First-principles data

BN (boron nitride) (space group F-43m), complex formed by substitutional oxygen on the nitrogen site and substitutional silicon on the boron site (ON–SiB), charge +1, spin 1/2, about Cs symmetry, nucleus: N with 3 B at 1.56 to 1.57 Å and 1 Si at 1.69 Å, 3.09 Å from the atom with the most spin, mean of 2 alike / r2SCAN on HSE06 geometries (remark: this charge is never the stable one) / quadrupolar coupling constant CQ for nitrogen-14: -0.67 MHz / integrated spin magnetization in the atom's Voronoi volume: 0.022 electrons
AlN (aluminum nitride), complex formed by substitutional carbon on the nitrogen site and substitutional calcium on the aluminum site (CN–CaAl), charge +1, spin 1/2, about Cs symmetry, nucleus: N with 4 Al at 1.85 to 1.90 Å, 2.82 Å from the atom with the most spin, mean of 2 alike / r2SCAN on HSE06 geometries (remark: this charge is never the stable one) / quadrupolar coupling constant CQ for nitrogen-14: 0.14 MHz / integrated spin magnetization in the atom's Voronoi volume: 0.065 electrons